ωB97M-V/SMD//B3LYP-D4 predicts that the reaction of the F⁻ anion with GeH(GeH3)(SiH3)–SiH3 (model compound for SiGe) that cleaves the Ge–Si linkage in water (extra explicit H2O: 3, etchant: 1 mol/L, pathway: direct, no adduct) (remark: this method missed its lab check) has a G(reactant complex) − G(separated reactants) at 25 °C of 34.5 kJ mol⁻¹, a Gibbs energy of the first intermediate relative to the separated reactants (with the bond broken and a new group on the center, 25 °C) of 166.3 kJ/mol, a Gibbs free energy of the second intermediate (bond cleaved, new group on the central atom) relative to the separated reactants at 25 °C of 167.8 kJ mol⁻¹, a free energy of the third activated complex (H transfer) relative to the sum of the individual reactant free energies at 25 °C of 175.6 kJ mol⁻¹ and a free energy of the product complex with respect to the isolated reactants at 25 °C of 59.7 kJ mol⁻¹.